{"compound": "a Ga vacancy near the interface of SiO2 on the polar faces of Al0.25Ga0.75N", "system": "1.2 Å into the Al0.25Ga0.75N from interface 2, the N face, (000-1), of Al0.25Ga0.75N against SiO2, at a site bonded to 4 N", "method": "TASK", "remark": "one site in one model; the defect moves or rebonds away from this site; not converged with the cell's size; an unsure charge correction; the same calculation in HSE06 missed its lab check", "Fermi level position above the Al0.25Ga0.75N VBM where the stable charge state changes between -2 and -3 [eV]": 1.76}
{"compound": "an N vacancy near the interface of Al2O3 on Al0.25Ga0.75N(0001)", "system": "1.5 Å into the Al0.25Ga0.75N from interface 1, the Ga face, (0001), of Al0.25Ga0.75N against Al2O3", "method": "HSE", "remark": "one site in one model; the defect moves or rebonds away from this site; includes a wider rearrangement of the stack; a lower state of another sort isn't counted; an unsure charge correction; this method missed its lab check", "Fermi level position above the Al0.25Ga0.75N VBM where the stable charge state changes between +3 and +1 [eV]": 1.94}
{"compound": "Al vacancy near the interface of Si3N4 on polar Al0.25Ga0.75N surfaces", "system": "3.9 Å into Al0.25Ga0.75N from interface 2, N-polarity (000-1) face of Al0.25Ga0.75N touching Si3N4, 4 bonds to N", "method": "r²SCAN", "remark": "one site in one model; the defect moves or rebonds away from this site; the same calculation in HSE06 missed its lab check", "Fermi level position above the Al0.25Ga0.75N VBM where the stable charge state changes between +3 and +1 [eV]": 0.18}